DFT results

When LiAu2Sb2 (space group I4/mmm) is calculated with r2SCAN, the density of states within about 0.2 eV of the Fermi level is 0.232 states/eV per atom.